First-principles data

Formula; Symmetry; Method; DOS near E_F (about ±0.2 eV) [states/eV per atom]
NbRuSi2; P4/nmm; optB86b-vdW; 0.633